Computed values

At the HSE06+SOC level, Ge/Zn0.6875Cd0.3125S0.875Te0.125 on Ge(110) shows a hole barrier from the first layer into the second of 1.555 eV, a theoretical first layer's gap of 0.716 eV and a theoretical second layer's gap of 2.149 eV.

At the r2SCAN+rVV10 level, P63/mmc Tm(0001) on F-43m GaN(110) (remark: this method failed a lab check: work of separation) shows a work of separation of 3.37 J/m².

According to r2SCAN with HSE06 band edges, MoN deposited on AlN(000-1) (remark: this method failed its lab check) has an electron barrier of 1.23 eV and a hole barrier of 4.38 eV.

At the r2SCAN+rVV10 with HSE06 band edges level, the Ir(111)/1L-MoSe2 contact (remark: this method failed a lab check: a barrier's change between two contacts, against spectra) shows an electron barrier of 0.918 eV and a hole barrier of 0.887 eV.